r²SCAN+rVV10 run on Na₂TlAsS₄ [Pmn2₁, no. 31] finished: Bader volume averaged over Na sites = 9.9 Å³, Bader volume averaged over Tl sites = 31.4 Å³, Bader volume averaged over As sites = 14.2 Å³, Bader volume averaged over S sites = 33.2 Å³
DFT (r2SCAN) run on ordered Mg₀.₇₅Zn₀.₂₅O [Cmmm, no. 65] finished: Bader volume averaged over Mg sites = 4.5 Å³, Bader volume averaged over Zn sites = 8.5 Å³, Bader volume averaged over O sites = 13.3 Å³
DFT (r2SCAN) run on Ti₄Fe₃Pt [P4/mmm, no. 123] finished: Bader volume averaged over Ti sites = 9.9 Å³, Bader volume averaged over Fe sites = 16.4 Å³, Bader volume averaged over Pt sites = 23.5 Å³
DFT (r2SCAN) run on Y₆C₃OS₂ [C2/m, no. 12] finished: Bader volume averaged over Y sites = 14.2 Å³, Bader volume averaged over C sites = 20.4 Å³, Bader volume averaged over O sites = 17.7 Å³, Bader volume averaged over S sites = 25.5 Å³
DFT (r2SCAN) run on VMo2Cr6 [C2/m] finished: Bader volume averaged over V sites = 11.1 Å³, Bader volume averaged over Mo sites = 17.3 Å³, Bader volume averaged over Cr sites = 12.7 Å³
DFT (r2SCAN) run on Rh₄AlSi₃ [R3, no. 146] finished: Bader volume averaged over Rh sites = 16.8 Å³, Bader volume averaged over Al sites = 4.8 Å³, Bader volume averaged over Si sites = 10.9 Å³
r²SCAN+rVV10 run on BaCa₃Pt [P-1, no. 2] finished: Bader volume averaged over Ba sites = 42.4 Å³, Bader volume averaged over Ca sites = 32.3 Å³, Bader volume averaged over Pt sites = 62.1 Å³
r²SCAN+U run on Fe₁₂O₁₃ [P1, no. 1] finished: Bader volume averaged over Fe sites = 8.9 Å³, Bader volume averaged over O sites = 11.8 Å³